PBEsol predicts that VAsF in Cmmm (remark: not the ground state) has a net magnetic moment μ of 0.39 μB per atom.